{"formula": "La2In9Ga3", "sg": "Cm", "xc": "PBEsol", "density [g/cm³]": 7.321, "mean distance to the nearest neighbour [Å]": 2.808, "lattice constant a [Å]": 9.129, "lattice constant b [Å]": 9.047, "lattice constant c [Å]": 8.350, "β of the conventional cell [°]": 90.41}